DFT-r2SCAN predicts that Nb2AlB6 (P6/mmm) has a mean atoms-in-molecules (AIM) charge on Nb of 1.39 e, a mean atoms-in-molecules (AIM) charge on Al of 2.41 e and a mean atoms-in-molecules (AIM) charge on B of -0.86 e. DFT-r2SCAN predicts that ZrVAs (I4/mmm) has a mean atoms-in-molecules (AIM) charge on Zr of 1.32 e, a mean atoms-in-molecules (AIM) charge on V of 0.51 e and a mean atoms-in-molecules (AIM) charge on As of -1.83 e. DFT-r2SCAN gives Pb4Zr3TiO12 (Pm) a mean atoms-in-molecules (AIM) charge on Pb of 1.38 e, a mean atoms-in-molecules (AIM) charge on Zr of 2.66 e, a mean atoms-in-molecules (AIM) charge on Ti of 2.31 e and a mean atoms-in-molecules (AIM) charge on O of -1.32 e. r2SCAN+rVV10 gives Cs4CaSn3Se9 (R3) a mean atoms-in-molecules (AIM) charge on Cs of 0.80 e, a mean atoms-in-molecules (AIM) charge on Ca of 1.52 e, a mean atoms-in-molecules (AIM) charge on Sn of 1.25 e and a mean atoms-in-molecules (AIM) charge on Se of -0.94 e. DFT-r2SCAN predicts that Ta3V3Sn2 (R32) has a mean atoms-in-molecules (AIM) charge on Ta of 0.12 e, a mean atoms-in-molecules (AIM) charge on V of 0.54 e and a mean atoms-in-molecules (AIM) charge on Sn of -0.98 e. DFT-r2SCAN gives W2BeB (Amm2) a mean atoms-in-molecules (AIM) charge on W of 0.17 e, a mean atoms-in-molecules (AIM) charge on Be of 1.42 e and a mean atoms-in-molecules (AIM) charge on B of -1.76 e. DFT-r2SCAN predicts that MgZnGeO4 (P4122) has a mean atoms-in-molecules (AIM) charge on Mg of 1.75 e, a mean atoms-in-molecules (AIM) charge on Zn of 1.34 e, a mean atoms-in-molecules (AIM) charge on Ge of 2.51 e and a mean atoms-in-molecules (AIM) charge on O of -1.40 e. DFT-r2SCAN gives NbIr4Zn3 (P4/mmm) a mean atoms-in-molecules (AIM) charge on Nb of 1.64 e, a mean atoms-in-molecules (AIM) charge on Ir of -0.84 e and a mean atoms-in-molecules (AIM) charge on Zn of 0.58 e. r2SCAN+rVV10 gives C45H27EuO6 (P1) a mean atoms-in-molecules (AIM) charge on Eu of 2.07 e, a mean atoms-in-molecules (AIM) charge on H of 0.05 e, a mean atoms-in-molecules (AIM) charge on C of 0.09 e and a mean atoms-in-molecules (AIM) charge on O of -1.27 e. DFT-r2SCAN predicts that BaPd3Cu2 (P6/mmm) has a mean atoms-in-molecules (AIM) charge on Ba of 1.29 e, a mean atoms-in-molecules (AIM) charge on Pd of -0.46 e and a mean atoms-in-molecules (AIM) charge on Cu of 0.05 e. DFT-r2SCAN predicts that TaNiP8 (P-31c) has a mean atoms-in-molecules (AIM) charge on Ta of 1.55 e, a mean atoms-in-molecules (AIM) charge on Ni of 0.24 e and a mean atoms-in-molecules (AIM) charge on P of -0.22 e. r2SCAN+rVV10 gives Pb(XeF2)3(AsF6)2 (C2/m) a mean atoms-in-molecules (AIM) charge on Pb of 1.74 e, a mean atoms-in-molecules (AIM) charge on As of 3.26 e, a mean atoms-in-molecules (AIM) charge on Xe of 1.28 e and a mean atoms-in-molecules (AIM) charge on F of -0.67 e. r2SCAN+rVV10 predicts that KCeVS4 (P21/m) has a mean atoms-in-molecules (AIM) charge on K of 0.84 e, a mean atoms-in-molecules (AIM) charge on Ce of 1.90 e, a mean atoms-in-molecules (AIM) charge on V of 1.53 e and a mean atoms-in-molecules (AIM) charge on S of -1.07 e. r2SCAN+rVV10 predicts that CsKSnTe2Se (P-1) has a mean atoms-in-molecules (AIM) charge on Cs of 0.79 e, a mean atoms-in-molecules (AIM) charge on K of 0.81 e, a mean atoms-in-molecules (AIM) charge on Sn of 0.92 e, a mean atoms-in-molecules (AIM) charge on Te of -0.75 e and a mean atoms-in-molecules (AIM) charge on Se of -1.01 e. r2SCAN+rVV10 gives Bi3GaSe6 (Cmc21) a mean atoms-in-molecules (AIM) charge on Bi of 1.21 e, a mean atoms-in-molecules (AIM) charge on Ga of 1.07 e and a mean atoms-in-molecules (AIM) charge on Se of -0.78 e. DFT-r2SCAN gives Ag4Zn2F9 (C2/c) a mean atoms-in-molecules (AIM) charge on Ag of 0.91 e, a mean atoms-in-molecules (AIM) charge on Zn of 1.51 e and a mean atoms-in-molecules (AIM) charge on F of -0.74 e. DFT-r2SCAN predicts that Gd4NiO4Se4 (C2/m) has a mean atoms-in-molecules (AIM) charge on Gd of 2.04 e, a mean atoms-in-molecules (AIM) charge on Ni of 0.94 e, a mean atoms-in-molecules (AIM) charge on O of -1.35 e and a mean atoms-in-molecules (AIM) charge on Se of -0.93 e. DFT-r2SCAN predicts that Sc5Rh4Au (P4/mmm) has a mean atoms-in-molecules (AIM) charge on Sc of 1.59 e, a mean atoms-in-molecules (AIM) charge on Rh of -1.62 e and a mean atoms-in-molecules (AIM) charge on Au of -1.44 e. DFT-r2SCAN gives ZrPt2Zn3 (P6/mmm) a mean atoms-in-molecules (AIM) charge on Zr of 1.68 e, a mean atoms-in-molecules (AIM) charge on Pt of -1.19 e and a mean atoms-in-molecules (AIM) charge on Zn of 0.23 e. r2SCAN+rVV10 predicts that AgBiNpS4 (Imma) has a mean atoms-in-molecules (AIM) charge on Ag of 0.51 e, a mean atoms-in-molecules (AIM) charge on Bi of 1.37 e, a mean atoms-in-molecules (AIM) charge on Np of 2.03 e and a mean atoms-in-molecules (AIM) charge on S of -0.98 e. r2SCAN+U gives AgNiF3 (Cmcm) a mean atoms-in-molecules (AIM) charge on Ag of 0.80 e, a mean atoms-in-molecules (AIM) charge on Ni of 1.48 e and a mean atoms-in-molecules (AIM) charge on F of -0.76 e. DFT-r2SCAN predicts that Bi2Cu2ZrO4S2 (I4/mmm) has a mean atoms-in-molecules (AIM) charge on Bi of 1.83 e, a mean atoms-in-molecules (AIM) charge on Cu of 0.46 e, a mean atoms-in-molecules (AIM) charge on Zr of 2.72 e, a mean atoms-in-molecules (AIM) charge on O of -1.30 e and a mean atoms-in-molecules (AIM) charge on S of -1.04 e. DFT-r2SCAN predicts that LaAlUO6 (P-31c) has a mean atoms-in-molecules (AIM) charge on La of 2.28 e, a mean atoms-in-molecules (AIM) charge on Al of 2.59 e, a mean atoms-in-molecules (AIM) charge on U of 2.97 e and a mean atoms-in-molecules (AIM) charge on O of -1.31 e. DFT-r2SCAN predicts that La2Rh3Ir (R-3m) has a mean atoms-in-molecules (AIM) charge on La of 1.39 e, a mean atoms-in-molecules (AIM) charge on Rh of -0.62 e and a mean atoms-in-molecules (AIM) charge on Ir of -0.94 e. r2SCAN+U gives CaV4O8 (Cm) a mean atoms-in-molecules (AIM) charge on Ca of 1.60 e, a mean atoms-in-molecules (AIM) charge on V of 2.08 e and a mean atoms-in-molecules (AIM) charge on O of -1.24 e. r2SCAN+rVV10 predicts that C10H8N2O8Se2V2 (P-1) has a mean atoms-in-molecules (AIM) charge on N of -1.36 e, a mean atoms-in-molecules (AIM) charge on H of 0.11 e, a mean atoms-in-molecules (AIM) charge on V of 2.08 e, a mean atoms-in-molecules (AIM) charge on C of 0.21 e, a mean atoms-in-molecules (AIM) charge on O of -1.07 e and a mean atoms-in-molecules (AIM) charge on Se of 2.09 e. DFT-r2SCAN predicts that Cd2PaVO6 (R3) has a mean atoms-in-molecules (AIM) charge on Cd of 1.29 e, a mean atoms-in-molecules (AIM) charge on Pa of 2.91 e, a mean atoms-in-molecules (AIM) charge on V of 1.99 e and a mean atoms-in-molecules (AIM) charge on O of -1.25 e. DFT-r2SCAN gives YbCuAl2 (R-3m) a mean atoms-in-molecules (AIM) charge on Yb of 1.28 e, a mean atoms-in-molecules (AIM) charge on Cu of -1.63 e and a mean atoms-in-molecules (AIM) charge on Al of 0.18 e. DFT-r2SCAN gives Fe2P3Se (Pm) a mean atoms-in-molecules (AIM) charge on Fe of 0.45 e, a mean atoms-in-molecules (AIM) charge on P of -0.20 e and a mean atoms-in-molecules (AIM) charge on Se of -0.31 e. DFT-r2SCAN predicts that ScAu7Zn5 (Imm2) has a mean atoms-in-molecules (AIM) charge on Sc of 1.74 e, a mean atoms-in-molecules (AIM) charge on Au of -0.60 e and a mean atoms-in-molecules (AIM) charge on Zn of 0.49 e. DFT-r2SCAN gives TiAgAl2 (P4/mmm) a mean atoms-in-molecules (AIM) charge on Ti of 1.07 e, a mean atoms-in-molecules (AIM) charge on Ag of -1.44 e and a mean atoms-in-molecules (AIM) charge on Al of 0.18 e. DFT-r2SCAN gives Hf4GaC2Sb (P-6m2) a mean atoms-in-molecules (AIM) charge on Hf of 1.68 e, a mean atoms-in-molecules (AIM) charge on Ga of -1.10 e, a mean atoms-in-molecules (AIM) charge on C of -2.27 e and a mean atoms-in-molecules (AIM) charge on Sb of -1.05 e.